Computed values

Compound & Space group & Method & Formation energy per atom [eV atom⁻¹] \\
\hline
Sr$_3$Tm$_2$Si$_5$ & Cmcm & DFT-r2SCAN & -0.48 \\
ScSi$_2$O$_6$ & P-1 & DFT-r2SCAN & -3.08 \\
ScGeNbO$_6$ & P-31m & DFT-r2SCAN & -2.73 \\
SrMo$_6$Se$_6$ & P-1 & r2SCAN+rVV10 & -0.81 \\
CrNbO$_5$ & C2 & r2SCAN+U+rVV10 & -2.31 \\
In$_2$Ge$_3$N$_4$ & P2$_1$/m & DFT-r2SCAN & -0.10 \\
CuFeIn$_2$O$_5$ & P-6m2 & r2SCAN+U+rVV10 & -1.63 \\
ZnRh2SnO6 & Cm & r2SCAN+rVV10 & -1.36 \\
Ag$_2$Nb$_2$S$_5$ & Pmm2 & r2SCAN+rVV10 & -0.76 \\
Dy$_2$PdGeO$_6$ & P4$_2$/mnm & DFT-r2SCAN & -2.36 \\
Sc$_4$FeBe & P2/m & DFT-r2SCAN & 0.04 \\
AlTiTaN$_4$ & P4$_1$22 & DFT-r2SCAN & -1.33 \\